Simulation summary

At the VASP (PBEsol) level, the ZrOs (B2) structure at a richness in osmium of 0.7 shows a share of {100} facets of 25.5 %, a mean work function of 3.28 eV and a mean surface stress of 2.71 N/m.

According to our DFT code (PBE, five facets), NbC (B1) at C richness 0.6 has a share of {100} facets of 99.1 %, a mean work function of 3.69 eV, a spread of the work function of 66 meV and a mean surface stress of 3.77 N/m.

At the PBE surface energies in the Wulff construction level, the AuIn2 (C1) structure at a richness in indium of 0.2 shows a share of {100} facets of 0.000 %.

At the DFT code (PBE, five facets) level, the ScCu (B2) structure at a richness in copper of 0.2 shows a share of {100} facets of 33.3 %, a mean work function of 3.28 eV and a mean surface stress of 0.997 N/m.

At the PBE surface energies in the Wulff construction level, Pd3Y (L12) at Y richness 0.36 shows a share of {100} facets of 22.2 %.